Crystal  Theory  Remark  Excess migration barrier over bulk for the easiest direction [eV]  Migration barrier in the easiest direction minus the bulk's, plus the segregation energy [eV]
diffusion of the Al vacancy along the Σ5 (210)[001] symmetric tilt grain boundary in CsCl-type RuAl  PBEsol  not checked against measurements; not relaxed in its magnetic state  -1.13  -2.32